Crystal  System  Functional  Average distance between the defect O atom and 2 neighboring Al atoms [Å]
aluminum nitride  O-Y pair (ON–YAl), q = -1, point group C1, approximately Cs  PBEsol at r2SCAN's lattice  1.774